First-principles data

the aqueous cleavage of the Si-Si bond of Si(OH)-Si at a corner of a ten-atom cage cut from silicon and capped with H, as on a (111) face (a cluster model of silicon) by water (3 further explicit waters, in pure water, associative path) was studied in ωB97M-V/C-PCM//B3LYP-D4 (remark: this method missed its lab check), where its ΔG of the reactant complex vs. separated reactants (25 °C) equals 16.5 kJ/mol, its G(first intermediate, adduct) − G(separated reactants) at 25 °C equals 96.0 kJ/mol, its ΔG(IM2) relative to isolated reactants (bond cleaved, new group on central atom, T = 25 °C) equals 113.6 kJ/mol and its product-complex free energy at 25 °C, referenced to the free reactants equals -59.8 kJ/mol.
Si–Ge oxidation by H2O2(aq) in SiGe modeled as the Si(GeH3)2(OH)-GeH3 cluster (3 further explicit waters, etchant at 1 mol/L, multistep oxidation) was studied in LC-ωPBE-D3(BJ)/SMD//B3LYP-D4 (remark: this method missed its lab check), where its ΔG of the reactant complex vs. separated reactants (25 °C) equals 19.2 kJ/mol, its G(first intermediate, adduct) − G(separated reactants) at 25 °C equals 87.2 kJ/mol, its ΔG(separated reactants → TS2) at 25 °C (H transfer) equals 91.6 kJ/mol, its free energy of intermediate 2 (an adduct) with respect to the isolated reactants at 25 °C equals 81.0 kJ/mol, its Gibbs energy of the third transition state relative to the separated reactants (Ge-O forms, Si-Ge breaks, O-O breaks and 3 H transfers, 25 °C) equals 110.1 kJ/mol and its product-complex free energy at 25 °C, referenced to the free reactants equals -423.1 kJ/mol.
Within ωB97M-V/SMD//B3LYP-D4, the aqueous cleavage of the Si-Ge bond of SiH2(GeH3)-GeH3 (a cluster model of SiGe) by OH⁻ (3 further explicit waters, etchant at 1 mol/L, associative path) (remark: this method missed its lab check) is found to have a ΔG of the reactant complex vs. separated reactants (25 °C) of 29.2 kJ/mol, a Gibbs free energy change at 25 °C from the separated reactants to transition state 1 (Si-O bond-forming step) of 51.8 kJ/mol, a G(first intermediate, adduct) − G(separated reactants) at 25 °C of 23.6 kJ/mol, a ΔG(IM2) relative to isolated reactants (bond cleaved, new group on central atom, T = 25 °C) of 12.6 kJ/mol, a Gibbs energy ΔG of transition state 3 (hydrogen transfer step) with respect to infinitely separated reactants at 25 °C of 23.4 kJ/mol and a product-complex free energy at 25 °C, referenced to the free reactants of -60.1 kJ/mol.
Within LC-ωPBE-D3(BJ)/SMD//B3LYP-D4, Ge–O hydrolysis (cluster: Ge(OH)2F-OGe(OH)3, model for: GeO2, reagent and solvent: water) (3 further explicit waters, in pure water, associative path) (remark: this method missed its lab check) is found to have a ΔG of the reactant complex vs. separated reactants (25 °C) of 4.2 kJ/mol, a Gibbs free energy change at 25 °C from the separated reactants to transition state 1 (Ge-O bond-forming step) of 20.1 kJ/mol, a G(first intermediate, adduct) − G(separated reactants) at 25 °C of 5.7 kJ/mol, a free energy of intermediate 2 (an adduct) with respect to the isolated reactants at 25 °C of 9.1 kJ/mol, a Gibbs energy ΔG of transition state 3 (hydrogen transfer step) with respect to infinitely separated reactants at 25 °C of 8.4 kJ/mol and a relative free energy ΔG of the adduct INT3 at 25 °C with the separated reactants as reference of 13.4 kJ/mol.
Si-Si bond cleavage in SiH(OH)2-SiH3 (a cluster model of silicon) by HF in aqueous solution (3 further explicit waters, etchant at 1 mol/L, associative path) was studied in PBE0-D3(BJ)/SMD//B3LYP-D4 (remark: this method missed its lab check), where its ΔG of the reactant complex vs. separated reactants (25 °C) equals 16.5 kJ/mol, its activation free energy ΔG‡ from the isolated reactants to TS1 at 25 °C (H transfer with formation of the Si-F bond) equals 51.6 kJ/mol, its ΔG of the adduct intermediate with respect to the separate reactants at 25 °C equals 44.6 kJ/mol, its G_rel of TS2 (Si–Si scission + 3 H transfers, 25 °C, zero at isolated reactants) equals 69.9 kJ/mol and its product-complex free energy at 25 °C, referenced to the free reactants equals -99.0 kJ/mol.
F⁻-induced Zr–O bond scission in the ZrO2 model cluster Zr(OH)3-OZr(OH)3 in water (3 further explicit waters, etchant at 1 mol/L, a path on which the metal first binds the new group) was studied in LC-ωPBE-D3(BJ)/SMD//B3LYP-D4 (remark: this method missed its lab check; includes the metal's uptake of water; the metal may hold too few waters; forms with a further bridge, which can be much lower, were left out), where its ΔG of the reactant complex vs. separated reactants (25 °C) equals -24.6 kJ/mol, its Gibbs free energy change at 25 °C from the separated reactants to transition state 1 (Zr-F bond-forming step) equals 4.7 kJ/mol, its Gibbs free energy of the intermediate (bond intact, new non-water ligand on the metal) relative to the separated reactants at 25 °C equals -72.8 kJ/mol, its relative free energy of TS2 at 25 °C (Zr-O cleavage, separated reactants taken as zero) equals -22.2 kJ/mol and its product-complex free energy at 25 °C, referenced to the free reactants equals -50.6 kJ/mol.
Ti–O bond cleavage in Ti(OH)2F-OTi(OH)3 (a cluster model of TiO2) by HCl in aqueous solution (3 further explicit waters, etchant at 1 mol/L, its parts already together, a path on which the metal first binds the new group) was studied in PBE0-D3(BJ)/SMD//B3LYP-D4 (remark: this method missed its lab check; includes the metal's uptake of water; the metal may hold too few waters; forms with a further bridge, which can be much lower, were left out), where its ΔG of the reactant complex vs. separated reactants (25 °C) equals -18.3 kJ/mol, its Gibbs free energy change at 25 °C from the separated reactants to transition state 1 (Ti-Cl bond-forming step) equals 4.8 kJ/mol, its Gibbs free energy at 25 °C of intermediate Int1 (after the metal binds a new ligand other than water, before bond cleavage) referenced to the infinitely separated reactants equals -20.0 kJ/mol, its ΔG(separated reactants → TS2) at 25 °C (H transfer) equals 4.1 kJ/mol, its free energy of intermediate 2, with the bond unbroken and a new non-aqua ligand on the metal centre, relative to the isolated reactants at 25 °C equals 2.3 kJ/mol and its Gibbs energy ΔG of the Ti–O bond-breaking transition state TS3 at 25 °C referenced to infinitely separated reactants equals 13.8 kJ/mol.
aqueous Ge-Si scission with HF2⁻ as the etching species (GeH(SiH3)2-SiH3 cluster for SiGe) (3 further explicit waters, etchant at 1 mol/L, direct path with no adduct) was studied in LC-ωPBE-D3(BJ)/SMD//B3LYP-D4 (remark: this method missed its lab check), where its ΔG of the reactant complex vs. separated reactants (25 °C) equals 29.6 kJ/mol, its Gibbs energy of the transition state relative to the separated reactants (Si-F forms, Ge-F forms, Ge-Si breaks and H transfer, 25 °C) equals 183.0 kJ/mol and its product-complex free energy at 25 °C, referenced to the free reactants equals 42.3 kJ/mol.
Within ωB97M-V/C-PCM//B3LYP-D4, the oxidation of the Ge–Ge bond in the germanium cluster model GeH(GeH3)F–GeH3 by HO2⁻ in aqueous solution (3 further explicit waters, etchant at 1 mol/L, multistep oxidation) (remark: this method missed its lab check) is found to have a ΔG of the reactant complex vs. separated reactants (25 °C) of 34.3 kJ/mol, a ΔG of the adduct intermediate with respect to the separate reactants at 25 °C of -22.5 kJ/mol, a free energy of the second transition state (formation of the Ge-O bond with cleavage of the Ge-Ge and O-O bonds) with respect to the isolated reactants at 25 °C of 66.0 kJ/mol and a product-complex free energy at 25 °C, referenced to the free reactants of -378.1 kJ/mol.
aqueous Al-Sb scission with OH⁻ as the etching species (Al(OH)2(H2O)-SbH2 cluster for AlSb) (3 further explicit waters, etchant at 1 mol/L, hydrolysis) was studied in ωB97M-V/C-PCM//B3LYP-D4 (remark: this method missed its lab check; includes the metal's uptake of water; the metal may hold too few waters), where its ΔG of the reactant complex vs. separated reactants (25 °C) equals -88.3 kJ/mol, its Gibbs energy of the first transition state relative to the separated reactants (Al-Sb breaks, 25 °C) equals -84.2 kJ/mol, its Gibbs energy of the intermediate relative to the separated reactants (with the bond broken and no new group other than water on the metal, 25 °C) equals -96.8 kJ/mol, its ΔG(separated reactants → TS2) at 25 °C (H transfer) equals -85.0 kJ/mol and its product-complex free energy at 25 °C, referenced to the free reactants equals -147.7 kJ/mol.
Within ωB97M-V/C-PCM//B3LYP-D4, the aqueous cleavage of the Si-O bond of SiH(OSiH3)2-OSiH3 (a cluster model of hydrogen silsesquioxane) by acid hydrolysis with H3O⁺ (3 further explicit waters, etchant at 1 mol/L, associative path) (remark: this method missed its lab check; probably too high, as the hydronium must stay beside the bond) is found to have a ΔG of the reactant complex vs. separated reactants (25 °C) of 51.6 kJ/mol, an activation free energy ΔG‡ from the isolated reactants to TS1 at 25 °C (H transfer with formation of the Si-O bond) of 90.6 kJ/mol, a G(first intermediate, adduct) − G(separated reactants) at 25 °C of 79.8 kJ/mol, a free energy of intermediate 2 (an adduct) with respect to the isolated reactants at 25 °C of 81.6 kJ/mol, a Gibbs free energy of TS2 (Si–O bond cleavage with H transfer) relative to the separated reactants at 25 °C of 91.4 kJ/mol and a product-complex free energy at 25 °C, referenced to the free reactants of 67.6 kJ/mol.
the aqueous cleavage of the Ge-H bond of GeH(GeH3)F-H (a cluster model of germanium) by HF (3 further explicit waters, etchant at 1 mol/L, associative path) was studied in LC-ωPBE-D3(BJ)/SMD//B3LYP-D4 (remark: this method missed its lab check), where its ΔG of the reactant complex vs. separated reactants (25 °C) equals 26.7 kJ/mol, its ΔG of the adduct intermediate with respect to the separate reactants at 25 °C equals 46.5 kJ/mol, its G_rel of the second TS (Ge–H bond rupture with H transfer, 25 °C, zero at the isolated reactants) equals 130.6 kJ/mol and its product-complex free energy at 25 °C, referenced to the free reactants equals 4.5 kJ/mol.
Within PBE0-D3(BJ)/SMD//B3LYP-D4, the attack of HCl in water that splits the Ga–O bond of the anionic gallium silicate model cluster [Ga(OH)3–OSi(OH)3]⁻ (3 further explicit waters, etchant at 1 mol/L, its parts already together, a path on which the metal first binds the new group) (remark: this method missed its lab check; includes the metal's uptake of water; the metal may hold too few waters; forms with a further bridge, which can be much lower, were left out) is found to have a ΔG of the reactant complex vs. separated reactants (25 °C) of -38.6 kJ/mol, a Gibbs free energy of the intermediate (bond intact, new non-water ligand on the metal) relative to the separated reactants at 25 °C of -51.0 kJ/mol, a Gibbs free energy of TS2 (Ga–O bond cleavage with H transfer) relative to the separated reactants at 25 °C of -6.9 kJ/mol and a product-complex free energy at 25 °C, referenced to the free reactants of -39.9 kJ/mol.
Si-N bond breaking by acid hydrolysis (H3O⁺ in water, Si3N4 cluster model Si(NH2)F2-N(SiH3)2) (3 further explicit waters, etchant at 1 mol/L, associative path) was studied in ωB97M-V/C-PCM//B3LYP-D4 (remark: this method missed its lab check), where its ΔG of the reactant complex vs. separated reactants (25 °C) equals 28.6 kJ/mol, its Gibbs free energy change at 25 °C from the separated reactants to transition state 1 (Si-O bond-forming step) equals 30.9 kJ/mol, its G(first intermediate, adduct) − G(separated reactants) at 25 °C equals -3.0 kJ/mol, its free energy of intermediate 2 (an adduct) with respect to the isolated reactants at 25 °C equals 4.4 kJ/mol, its Gibbs energy ΔG of transition state 3 (hydrogen transfer step) with respect to infinitely separated reactants at 25 °C equals 26.9 kJ/mol and its relative free energy ΔG of the adduct INT3 at 25 °C with the separated reactants as reference equals -11.7 kJ/mol.
the aqueous oxidation of the Ge-Ge bond of GeH(SiH3)2-GeH3 (a cluster model of SiGe) by peracetic acid (3 further explicit waters, etchant at 1 mol/L, one-step oxidation) was studied in PBE0-D3(BJ)/SMD//B3LYP-D4 (remark: this method missed its lab check), where its ΔG of the reactant complex vs. separated reactants (25 °C) equals 19.7 kJ/mol, its Gibbs energy of the transition state relative to the separated reactants (2 Ge-O bonds form, Ge-Ge breaks and O-O breaks, 25 °C) equals 135.2 kJ/mol and its product-complex free energy at 25 °C, referenced to the free reactants equals -306.6 kJ/mol.
Within PBE0-D3(BJ)/SMD//B3LYP-D4, the Si-N cleavage reaction in silicon nitride wet etching by aqueous OH⁻ (model cluster Si(NH2)(OH)2-NHSiH3) (3 further explicit waters, etchant at 1 mol/L, associative path) (remark: this method missed its lab check) is found to have a ΔG of the reactant complex vs. separated reactants (25 °C) of -1.5 kJ/mol, a Gibbs free energy change at 25 °C from the separated reactants to transition state 1 (Si-O bond-forming step) of 48.9 kJ/mol, a G(first intermediate, adduct) − G(separated reactants) at 25 °C of 23.8 kJ/mol, a ΔG(separated reactants → TS2) at 25 °C (H transfer) of 36.5 kJ/mol, a free energy of intermediate 2 (an adduct) with respect to the isolated reactants at 25 °C of 9.9 kJ/mol and a Gibbs energy ΔG of transition state 3 (hydrogen transfer step) with respect to infinitely separated reactants at 25 °C of 9.3 kJ/mol.
Within ωB97M-V/C-PCM//B3LYP-D4, the aqueous cleavage of the Si-N bond of Si(OSi(OH)3)(OH)2-NHSiH3 (a cluster model of nitride with silica on it) by HF with H3O⁺ (3 further explicit waters, etchant at 1 mol/L, its parts already together, associative path) (remark: this method missed its lab check) is found to have a ΔG of the reactant complex vs. separated reactants (25 °C) of 12.9 kJ/mol, a Gibbs free energy change at 25 °C from the separated reactants to transition state 1 (Si-F bond-forming step) of 22.6 kJ/mol, a ΔG of the adduct intermediate with respect to the separate reactants at 25 °C of -24.9 kJ/mol, a relative free energy of TS2 at 25 °C (Si-N cleavage, separated reactants taken as zero) of -4.6 kJ/mol and a product-complex free energy at 25 °C, referenced to the free reactants of -90.3 kJ/mol.
the hydrolytic cleavage of the Si–Cl bond in SiCl3-Cl in liquid water (3 further explicit waters, in pure water, associative path) was studied in PBE0-D3(BJ)/SMD//B3LYP-D4 (remark: this method missed its lab check), where its ΔG of the reactant complex vs. separated reactants (25 °C) equals 26.5 kJ/mol, its Gibbs free energy change at 25 °C from the separated reactants to transition state 1 (Si-O bond-forming step) equals 52.0 kJ/mol, its G(first intermediate, adduct) − G(separated reactants) at 25 °C equals 17.7 kJ/mol, its ΔG(separated reactants → TS2) at 25 °C (H transfer) equals 19.0 kJ/mol, its free energy of intermediate 2 (an adduct) with respect to the isolated reactants at 25 °C equals 0.5 kJ/mol and its Gibbs energy ΔG of the Si–Cl bond-breaking transition state TS3 at 25 °C referenced to infinitely separated reactants equals 3.9 kJ/mol.
aqueous W-O scission with OH⁻ as the etching species (WO2(OH)-OWO2OH cluster for WO3) (1 further explicit water, etchant at 1 mol/L, hydrolysis) was studied in r2SCAN-D4/SMD//B3LYP-D4 (remark: this method missed its lab check; includes the metal's uptake of water; the metal may hold too few waters; with so few waters the separated reactants lie too high, so the etchant seems too reactive; forms with a further bridge, which can be much lower, were left out), where its ΔG of the reactant complex vs. separated reactants (25 °C) equals -122.9 kJ/mol, its transition-state Gibbs energy with respect to the separated reactants (W–O scission, 25 °C) equals -111.5 kJ/mol and its product-complex free energy at 25 °C, referenced to the free reactants equals -119.5 kJ/mol.
the Si-Si oxidation step for Si in NH3/H2O2/H2O solution (cluster model: Si(SiH3)2(OH)-SiH3) (3 further explicit waters, etchant at 1 mol/L, its parts already together, multistep oxidation) was studied in r2SCAN-D4/SMD//B3LYP-D4 (remark: this method missed its lab check), where its ΔG of the reactant complex vs. separated reactants (25 °C) equals 3.9 kJ/mol, its activation free energy ΔG‡ from the isolated reactants to TS1 at 25 °C (H transfer with formation of the Si-O bond) equals 45.2 kJ/mol, its ΔG of the adduct intermediate with respect to the separate reactants at 25 °C equals 33.7 kJ/mol, its second transition-state free energy at 25 °C for silicon–oxygen bond formation with hydrogen transfer and cleavage of the Si–Si and O–O bonds, referenced to infinitely separated reactants equals 20.0 kJ/mol and its product-complex free energy at 25 °C, referenced to the free reactants equals -496.3 kJ/mol.
Within r2SCAN-D4/SMD//B3LYP-D4, the aqueous cleavage of the Si-O bond of Si(OSiH3)2(CH3)-OSiH3 (a cluster model of a low-k organosilicate) by water (helped by H2SO4) (3 further explicit waters, etchant at 1 mol/L, its parts already together, associative path) (remark: this method missed its lab check) is found to have a ΔG of the reactant complex vs. separated reactants (25 °C) of 27.3 kJ/mol, a ΔG of the adduct intermediate with respect to the separate reactants at 25 °C of 87.8 kJ/mol, a Gibbs free energy of TS2 (Si–O bond cleavage with H transfer) relative to the separated reactants at 25 °C of 88.8 kJ/mol and a product-complex free energy at 25 °C, referenced to the free reactants of 36.8 kJ/mol.
the aqueous cleavage of the Si-Si bond of SiH2(OH)-SiH2BH3⁻ (a cluster model of boron-doped silicon) by F⁻ (3 further explicit waters, etchant at 1 mol/L, associative path) was studied in ωB97M-V/C-PCM//B3LYP-D4 (remark: this method missed its lab check; continuum solvation is poor at so high a charge), where its ΔG of the reactant complex vs. separated reactants (25 °C) equals 28.4 kJ/mol, its Gibbs free energy change at 25 °C from the separated reactants to transition state 1 (Si-F bond-forming step) equals 68.2 kJ/mol, its ΔG of the adduct intermediate with respect to the separate reactants at 25 °C equals 56.0 kJ/mol, its G_rel of TS2 (Si–Si scission + 2 H transfers, 25 °C, zero at isolated reactants) equals 120.8 kJ/mol and its product-complex free energy at 25 °C, referenced to the free reactants equals -71.7 kJ/mol.
Within r2SCAN-D4/SMD//B3LYP-D4, Si–Si scission by HF2⁻(aq) at Si(OH)F-Si in a Si(100) cluster model (edge site, H-terminated Si10 cage) (3 further explicit waters, etchant at 1 mol/L, associative path) (remark: this method missed its lab check) is found to have a ΔG of the reactant complex vs. separated reactants (25 °C) of 7.7 kJ/mol, a Gibbs free energy change at 25 °C from the separated reactants to transition state 1 (Si-F bond-forming step) of 26.7 kJ/mol, a G(first intermediate, adduct) − G(separated reactants) at 25 °C of 5.6 kJ/mol, a Gibbs energy change from the separated reactants to transition state 2 (Si–Si bond scission) at 25 °C of 27.8 kJ/mol, a ΔG(IM2) relative to isolated reactants (bond cleaved, new group on central atom, T = 25 °C) of 15.6 kJ/mol and a Gibbs energy ΔG of transition state 3 (hydrogen transfer step) with respect to infinitely separated reactants at 25 °C of 15.3 kJ/mol.
Within r2SCAN-D4/SMD//B3LYP-D4, the aqueous cleavage of the Si-O bond of Si(CH2NH2)(OH)2-OSiH3 (a cluster model of a low-k film or a silane's monolayer) by HF (3 further explicit waters, etchant at 1 mol/L, associative path) (remark: this method missed its lab check) is found to have a ΔG of the reactant complex vs. separated reactants (25 °C) of -58.2 kJ/mol, a Gibbs free energy change at 25 °C from the separated reactants to transition state 1 (Si-F bond-forming step) of -27.0 kJ/mol, a ΔG of the adduct intermediate with respect to the separate reactants at 25 °C of -42.7 kJ/mol, a relative free energy of TS2 at 25 °C (Si-O cleavage, separated reactants taken as zero) of -10.0 kJ/mol and a product-complex free energy at 25 °C, referenced to the free reactants of -41.9 kJ/mol.